DFT results

Calculations on an O atom (bonded to 4 In; 2.98 Å from the defect) at an O vacancy holding one H (charge +1; as H on metal; the missing O was bonded to 3 In; nearest metals In at 2.1 Å, In at 2.3 Å, In at 2.4 Å, Zn at 3.1 Å and In at 3.8 Å) in indium zinc oxide (amorphous, 5 In per 1 Zn) with LAK on r2SCAN geometries (remark: such values missed their lab check; a learned potential made the glass) yield a ¹⁷O quadrupole coupling C_Q (eQV_zz/h) of -2.19 MHz. Calculations on the gas-phase dissociative ionization e⁻ + CrCpF → CrF⁺ + Cp + 2 e⁻ with PBE0-D3(BJ)//ωB97X-D3(BJ) (remark: not checked against measurements) yield a thermochemical onset at 0 K of 11.24 eV.